Calculated properties

Cl_Ni at the Si-terminated NiSi2(111)/Si-terminated 3C-SiC(111) coincidence interface (one solute atom per 1.13 nm², matched at 9:13 surface cells, rotated by 13.9°, SiC strained by 2.9% and 2.9%) was studied in r2SCAN (remark: this method missed its lab check; an idealized interface, with no sites tried inside the SiC; the conductor would break within itself first; includes a transfer of charge that parted faces wouldn't have), where its Rice-Wang change in the work of separation per solute atom (negative if embrittling) (solute on the SiC fracture surface) equals -3.95 eV and its change in the work of separation per area (solute on the SiC fracture surface) equals -0.56 J/m².
Sn at the coincidence interface of W(001) with TiN(001) (one solute atom per 0.80 nm², matched at 8:9 surface cells, rotated by 45°, TiN strained by -0.2% and -0.2%) was studied in RPBE (remark: the same calculation in r2SCAN missed its lab check; an idealized interface, with no sites tried inside the TiN), where its Rice-Wang change in the work of separation per solute atom (negative if embrittling) (solute on the TiN fracture surface) equals 0.67 eV.
Within r2SCAN, Co at a Si site of the coincidence interface joining the (110) face of tetragonal MoSi2 to the (0001) face of β-Si3N4 (one solute atom per 0.53 nm², matched at 3:1 surface cells, rotated by 29.9°, Si3N4 strained by 3.1% and 2.8%) (remark: this method missed its lab check; an idealized interface, with no sites tried inside the Si3N4; the fracture surfaces are metastable) is found to have a Rice-Wang change in the work of separation per solute atom (negative if embrittling) (solute on the MoSi2 fracture surface) of -0.42 eV and a change in the work of separation per area (solute on the MoSi2 fracture surface) of -0.13 J/m².
Within r2SCAN, Ni solute at the Σ13 (510)/[001] symmetrical tilt grain boundary of bcc Mo (one solute atom per 0.76 nm²) (remark: only its sign was checked against measurements) is found to have a Rice-Wang change in the work of separation per solute atom (negative if embrittling) (solute at its most stable site on either fracture surface) of -0.15 eV and a change in the work of separation per area (solute at its most stable site on either fracture surface) of -0.03 J/m².
Within PBEsol, Ge segregated at the Σ5 (310)[001] symmetric tilt grain boundary in fcc Ir (one solute atom per 0.94 nm²) (remark: only its sign in r2SCAN was checked against measurements) is found to have a Rice-Wang change in the work of separation per solute atom (negative if embrittling) (solute at its most stable site on either fracture surface) of -1.74 eV.
a Ti_Ni substitutional defect at the Σ7 (321)[-111] symmetric tilt GB in NiAl (CsCl type) (one solute atom per 0.92 nm²) was studied in RPBE (remark: not checked against measurements), where its Rice-Wang change in the work of separation per solute atom (negative if embrittling) (solute left where the cleavage finds it) equals 0.30 eV.
Zn at the Mo(110)/α-quartz SiO2(0001) coincidence interface with O-terminated SiO2 (one solute atom per 1.19 nm², matched at 17:6 surface cells, rotated by 4.7°, SiO2 strained by -0.9% and -4.3%) was studied in RPBE (remark: the same calculation in r2SCAN missed its lab check; an idealized interface, with no sites tried inside the SiO2; the partner has distorted; the conductor would break within itself first; the fracture surfaces are metastable; the bare oxygen-rich face may have a lower form), where its Rice-Wang change in the work of separation per solute atom (negative if embrittling) (solute on the Mo fracture surface) equals -1.62 eV.
S segregated at the Σ5 (310)[001] symmetric tilt grain boundary in bcc W (one solute atom per 0.79 nm²) was studied in PBEsol (remark: only its sign in r2SCAN was checked against measurements), where its Rice-Wang change in the work of separation per solute atom (negative if embrittling) (solute at its most stable site on either fracture surface) equals -2.67 eV.
Within RPBE, La at the Σ3 symmetric tilt boundary with (111) boundary plane and [1-10] tilt axis in fcc Cu (one solute atom per 0.66 nm²) (remark: only its sign in r2SCAN was checked against measurements) is found to have a Rice-Wang change in the work of separation per solute atom (negative if embrittling) (solute at its most stable site on either fracture surface) of -2.60 eV.
Within r2SCAN, P incorporated on an interfacial Al lattice site in a commensurate RuAl(110)/Ti(0001) heterostructure (one solute atom per 1.26 nm², matched at 10:18 surface cells, rotated by 5.3°, Ti strained by -2.2% and -4.2%) (remark: this method missed its lab check; an idealized interface, with no sites tried inside the Ti; the conductor would break within itself first) is found to have a Rice-Wang change in the work of separation per solute atom (negative if embrittling) (solute on the Ti fracture surface) of 1.31 eV and a change in the work of separation per area (solute on the Ti fracture surface) of 0.17 J/m².
Within r2SCAN, P at the coincidence interface of Cu(111) with Ta-terminated rock-salt TaN(111) (one solute atom per 0.72 nm², matched at 13:9 surface cells, rotated by 13.9°, TaN strained by -2.3% and -2.3%) (remark: this method missed its lab check; an idealized interface, with no sites tried inside the TaN; the partner has distorted; the conductor would break within itself first) is found to have a Rice-Wang change in the work of separation per solute atom (negative if embrittling) (solute on the Cu fracture surface) of 0.15 eV and a change in the work of separation per area (solute on the Cu fracture surface) of 0.03 J/m².
Se segregated to the coincidence interface between Cu(111) and Ru(0001) (one solute atom per 0.72 nm², matched at 13:12 surface cells, rotated by 16.1°, Ru strained by -2.7% and -2.7%) was studied in RPBE (remark: the same calculation in r2SCAN missed its lab check; an idealized interface, with no sites tried inside the Ru; the conductor would break within itself first), where its Rice-Wang change in the work of separation per solute atom (negative if embrittling) (solute on the Cu fracture surface) equals -1.57 eV.
Within PBEsol, Fe segregant at the Ti-terminated Ru(0001)/TiN(111) coincidence interface (one solute atom per 1.01 nm², matched at 16:13 surface cells, rotated by 13.9°, TiN strained by 0.3% and 0.3%) (remark: the same calculation in r2SCAN missed its lab check; an idealized interface, with no sites tried inside the TiN; the conductor would break within itself first) is found to have a Rice-Wang change in the work of separation per solute atom (negative if embrittling) (solute on the Ru fracture surface) of 0.01 eV.
Cu substituting for Ni at the coincidence interface of NiAl(110) with bcc Ta(110) (one solute atom per 0.70 nm², matched at 2:3 surface cells, rotated by 0°, Ta strained by 0.1% and 0.1%) was studied in PBEsol (remark: the same calculation in r2SCAN missed its lab check; an idealized interface, with no sites tried inside the Ta; the conductor would break within itself first), where its Rice-Wang change in the work of separation per solute atom (negative if embrittling) (solute on the Ta fracture surface) equals 0.54 eV.
Within r2SCAN, W_Si at the coincidence-site interface between C54 TiSi2(001) and 3C-SiC(111) terminated by Si (one solute atom per 0.59 nm², matched at 3:7 surface cells, rotated by 10.7°, SiC strained by 1.6% and 1%, with a the shortest axis and c the longest) (remark: this method missed its lab check; an idealized interface, with no sites tried inside the SiC) is found to have a Rice-Wang change in the work of separation per solute atom (negative if embrittling) (solute on the TiSi2 fracture surface) of 0.79 eV and a change in the work of separation per area (solute on the TiSi2 fracture surface) of 0.21 J/m².
Ti substituting for W at the coincidence interface of tetragonal WSi2(110) with Ti-terminated TiN(111) (one solute atom per 0.71 nm², matched at 4:9 surface cells, rotated by 0.2°, TiN strained by 1.2% and 0.4%) was studied in r2SCAN (remark: this method missed its lab check; an idealized interface, with no sites tried inside the TiN; the conductor would break within itself first), where its Rice-Wang change in the work of separation per solute atom (negative if embrittling) (solute on the WSi2 fracture surface) equals -0.56 eV and its change in the work of separation per area (solute on the WSi2 fracture surface) equals -0.13 J/m².
tungsten substituting for cobalt at the Σ3 (112)[1-10] symmetric tilt grain boundary in fluorite CoSi2 (one solute atom per 1.04 nm²) was studied in PBEsol (remark: not checked against measurements; the fracture surfaces are metastable; a lower, rearranged form isn't counted), where its Rice-Wang change in the work of separation per solute atom (negative if embrittling) (solute at its most stable site on either fracture surface) equals -0.50 eV.
Mn replacing Ru at the coincidence heterointerface of RuAl(110) and the N-terminated (111) face of TiN (one solute atom per 1.64 nm², matched at 13:21 surface cells, rotated by 11.3°, TiN strained by 1.7% and -1.2%) was studied in RPBE (remark: the same calculation in r2SCAN missed its lab check; an idealized interface, with no sites tried inside the TiN), where its Rice-Wang change in the work of separation per solute atom (negative if embrittling) (solute on the TiN fracture surface) equals 0.06 eV.
In segregant at the Σ11 (113)[1-10] STGB in fcc Rh (one solute atom per 0.84 nm²) was studied in PBEsol (remark: only its sign in r2SCAN was checked against measurements), where its Rice-Wang change in the work of separation per solute atom (negative if embrittling) (solute at its most stable site on either fracture surface) equals -1.30 eV.
F at the coincidence-site interface formed by Ir(111) and wurtzite-type AlN(000-1) with N termination (one solute atom per 0.77 nm², matched at 4:3 surface cells, rotated by 30°, AlN strained by 1% and 1%) was studied in RPBE (remark: the same calculation in r2SCAN missed its lab check; an idealized interface, with no sites tried inside the AlN; a lower, rearranged form isn't counted; a lower, rearranged form on a fracture surface isn't counted; the fracture surfaces are metastable; includes a transfer of charge that parted faces wouldn't have), where its Rice-Wang change in the work of separation per solute atom (negative if embrittling) (solute on the AlN fracture surface) equals -1.28 eV.
Within PBEsol, Al substituting for Ni at the coincidence interface of Si-terminated NiSi2(111) with Ti-terminated TiN(111) (one solute atom per 0.88 nm², matched at 7:12 surface cells, rotated by 10.9°, TiN strained by -2.8% and -2.8%) (remark: the same calculation in r2SCAN missed its lab check; an idealized interface, with no sites tried inside the TiN; the conductor would break within itself first) is found to have a Rice-Wang change in the work of separation per solute atom (negative if embrittling) (solute on the NiSi2 fracture surface) of 0.35 eV.
Within RPBE, interstitial F at the Σ5 (210)[001] symmetric tilt grain boundary in fluorite NiSi2 (one solute atom per 1.30 nm²) (remark: not checked against measurements; it's nearly two separate defects in one place; the cut leaves faces that lie above the crystal's plain ones; a host atom has crossed to the other face) is found to have a Rice-Wang change in the work of separation per solute atom (negative if embrittling) (solute left where the cleavage finds it) of -0.70 eV.
the Mo_Al substitutional defect at the (112) symmetric [1-10]-tilt grain boundary in θ-CuAl2 (one solute atom per 0.83 nm²) was studied in PBEsol (remark: not checked against measurements; the fracture surfaces are metastable), where its Rice-Wang change in the work of separation per solute atom (negative if embrittling) (solute left where the cleavage finds it) equals 1.61 eV.
F at the coincidence interface of Cu(111) with Si-terminated 3C-SiC(111) (one solute atom per 0.72 nm², matched at 13:9 surface cells, rotated by 13.9°, SiC strained by -1.4% and -1.4%) was studied in PBEsol (remark: the same calculation in r2SCAN missed its lab check; an idealized interface, with no sites tried inside the SiC; the conductor would break within itself first; includes a transfer of charge that parted faces wouldn't have), where its Rice-Wang change in the work of separation per solute atom (negative if embrittling) (solute on the SiC fracture surface) equals -2.93 eV.